Calculated properties

* amorphous HfO2 with 6.7 OH per nm², reaction Hf(NMe2)4 → HfC8H24N4(H)* (in which the surface's O-H bond parts, with what it took from the surface in brackets; Hf(NMe2)4 = tetrakis(dimethylamido)hafnium) at a full inhibitor layer of FC6H4NH2 (bound by FC6H4NH2 + OH* → C6H5NF* + H2O; 3.3 per nm²), less one molecule per cell,, 1.19 nm² cell: optB88-vdW//r2SCAN+rVV10 (remark: not checked against measurements; from a constrained structure, not a true saddle; one patch of a glass that a learned potential made) apparent activation energy relative to the separated reactants -1.43 eV